First-principles data

1. SrAl2PbO6 [R32]: mBJ effective mass of electrons 0.44 m0
2. ZrCdN2 [I4_1/amd], at the lattice parameters of MgZrN2: DFT-PBEsol (remark: doubtful: the gap is so narrow that the bands may be inverted) effective mass of electrons 0.52 m0
3. NaAgI6 [P-1], -0.75% biaxial strain in the (001) plane: AM05 (remark: doubtful: it relaxed to a cell whose proportions differ from the given one's by over 8%) effective mass of electrons 0.80 m0
4. GaScAg2S4 [I-42m]: MVS (remark: doubtful) effective mass of electrons 1.34 m0
5. TlCs2Cl5 [I4mm], uniaxial [110] strain of -0.75%: HLE16 effective mass of electrons 1.31 m0
6. B4 magnesium selenide, uniaxial [11-20] strain of -0.75%: WC effective mass of electrons 0.18 m0
7. V2MgCaO7 [C2]: r2SCAN+D3(BJ)-ATM effective mass of electrons 2.73 m0
8. RhTeCl [C2/m], +2.4% shear strain between [001] and [010]: r2SCAN+D3(BJ) (remark: doubtful) effective mass of electrons 0.46 m0